Computed values

Ag2HP3O9 (P-1) by DFT-r2SCAN → mean electron effective mass 0.65 electron masses
cubic KBiO3 (Pn-3) by DFT-r2SCAN → mean electron effective mass 0.42 electron masses
Mn2CrO4 (P-1) by r2SCAN+U → mean electron effective mass 2.30 electron masses
C14H16N2O3S (Pc) by r2SCAN+rVV10 → mean electron effective mass 7.70 electron masses